| compound | symmetry | case | functional | remark | site spin magnetisation (Voronoi-cell integration) [electrons] |
|---|---|---|---|---|---|
| monoclinic HfO₂ | P2₁/c, monoclinic | vanadium-for-Hf substitution, charge +2, spin 1/2, about C1 symmetry, nucleus: Hf with 7 O at 2.02 to 2.25 Å, 2.2 Å from the atom with the most spin | PBEsol on HSE06 geometries | a lower, rearranged state exists | -0.005 |
| 4H-SiC | - | Ti-Cl pair (Ti_Si–Cl_C), 4H polytype, charge -1, spin 1, on the quasi-cubic site of C and the quasi-cubic site of Si, about Cs symmetry, nucleus: Si with 3 C at 1.82 to 1.84 Å and 1 Cl at 2.22 Å, 3.8 Å from the atom with the most spin, mean of 2 alike | PBEsol on HSE06 geometries | - | 0.038 |